Calculated properties

| Crystal | Symmetry | System | Method | Remark | Formation energy [eV] |
|---|---|---|---|---|---|
| Fe-Rh-Co compound FeRh$_{4}$Co | Pmmm | neutral Fe-on-Rh antisite (next to 4 Fe and 8 Rh), 48-atom simulation cell, with respect to the elemental phases | SevenNet-l3i5 (machine-learned potential) | - | -0.49 |
| Mn$_{4}$Fe$_{2}$GeSi | P-4m2 | neutral Si-on-Mn antisite (site 3 of 3), 32-atom simulation cell, with respect to the elemental phases | r2SCAN meta-GGA | doubtful: the cell may not be fully relaxed | 0.08 |
| cesium uranyl chloride (Cs$_{2}$UO$_{2}$Cl$_{4}$) | C2/m | neutral U vacancy defect, 36-atom simulation cell, with respect to the elemental phases | r2SCAN meta-GGA | doubtful: it includes the strain energy of another functional's geometry | 16.21 |
| WMoS$_{4}$ (tungsten molybdenum sulfide) | - | neutral S-on-W antisite in a sheet, 24-atom simulation cell, with respect to the elemental phases | PET-OMAD-S+D3(BJ) (machine-learned potential) | - | 5.03 |
| Mg$_{3}$Cd$_{2}$ZnSe$_{6}$ (magnesium cadmium zinc selenide) | P3m1 | neutral Mg vacancy defect (site 1 of 3), 48-atom simulation cell, with respect to the elemental phases | HSE06 hybrid DFT | doubtful: it includes the strain energy of another functional's geometry | 5.57 |
| CaScCuS$_{2}$Te | Cmcm | neutral Ca vacancy defect, 36-atom simulation cell, with respect to the elemental phases | r2SCAN meta-GGA | - | 4.01 |
| Zr3Ta5C8 | C2/m | neutral Zr vacancy (site 2 of 2), 48-atom cell, from the pure elements | HSE06 hybrid DFT | doubtful: it includes the strain energy of another functional's geometry | 6.81 |
| Cd$_{6}$SSe$_{5}$ | P31m | neutral Se vacancy defect (site 2 of 2), 36-atom simulation cell, with respect to the elemental phases | r2SCAN meta-GGA | - | 3.15 |
| Pt-Cu-Al compound Pt$_{2}$CuAl$_{6}$ | Immm | neutral Al-on-Pt antisite, 36-atom simulation cell, with respect to the elemental phases | MACE-MPA-0 (machine-learned potential) | - | 2.97 |
| Cu$_{2}$SnBr$_{6}$ (copper tin bromide) | - | neutral Br vacancy defect in a sheet, 36-atom simulation cell, with respect to the elemental phases | r2SCAN+D3(BJ) | doubtful: it includes the strain energy of another functional's geometry | 1.78 |
| Ca-Ti-Ir compound Ca$_{2}$TiIr$_{3}$ | P6$_{3}$/mmc | neutral Ti vacancy defect, 36-atom simulation cell, with respect to the elemental phases | mBEEF | doubtful: it includes the strain energy of another functional's geometry | 3.52 |
| ThCdNAs | R-3m | neutral As vacancy defect, 32-atom simulation cell, with respect to the elemental phases | SevenNet-l3i5 (machine-learned potential) | - | 0.49 |
| Sr$_{2}$TaNbO$_{6}$ (strontium tantalum niobium oxide) | P4/mmm | neutral Ta interstitial, 30-atom simulation cell, with respect to the elemental phases | MACE-MPA-0 (machine-learned potential) | - | 6.05 |
| Zr3Co2PdAl3 | P31m | neutral Al-on-Zr antisite, 27-atom cell, from the pure elements | HSE06 hybrid DFT | doubtful: it includes the strain energy of another functional's geometry | 1.31 |
| Ti-Cr-Rh compound Ti$_{2}$CrRh | P4/mmm | neutral Ti vacancy defect, 32-atom simulation cell, with respect to the elemental phases | SevenNet-l3i5 (machine-learned potential) | - | 2.81 |
| La-Ag-Sn compound LaAg$_{2}$Sn$_{2}$ | I4/mmm | neutral Sn vacancy defect, 25-atom simulation cell, with respect to the elemental phases | r2SCAN meta-GGA | - | 1.26 |
| Nb-Rh-Co compound Nb$_{2}$RhCo$_{2}$ | P4/mbm | neutral Co vacancy defect, 30-atom simulation cell, with respect to the elemental phases | TM | doubtful: it includes the strain energy of another functional's geometry | 0.91 |
| Sn$_{2}$GeSi | P6$_{3}$mc | neutral Ge-on-Si antisite, 32-atom simulation cell, with respect to the elemental phases | GGA-PBEsol | - | -0.25 |
| La6ZrO12 | R-3 | neutral Zr-on-La antisite, 38-atom cell, from the pure elements | SevenNet-l3i5 (machine-learned potential) | - | -1.78 |
| NbSnPt$_{2}$S$_{8}$ (niobium tin platinum sulfide) | C2/m | neutral Sn interstitial, 24-atom simulation cell, with respect to the elemental phases | optB88-vdW | doubtful: it includes the strain energy of another functional's geometry | 1.36 |
| Rh-In compound Rh$_{7}$In$_{3}$ | P-1 | neutral In vacancy defect (next to 12 Rh), 30-atom supercell, In-rich conditions | GGA-PBEsol | - | 3.50 |
| Mg-Y-Ga compound MgY$_{4}$Ga$_{3}$ | P4/mmm | neutral Ga vacancy defect (site 2 of 3), 32-atom simulation cell, with respect to the elemental phases | r2SCAN+D3(BJ) | - | 2.74 |
| CeMo$_{2}$CSi$_{2}$ | P4/mmm | neutral Ce vacancy defect, 24-atom simulation cell, with respect to the elemental phases | r2SCAN meta-GGA | - | 4.92 |
| Cd$_{5}$Se$_{3}$Te$_{2}$ | I-4m2 | neutral Cd vacancy defect (site 1 of 3), 30-atom simulation cell, with respect to the elemental phases | BEEF-vdW | doubtful: it includes the strain energy of another functional's geometry | 1.94 |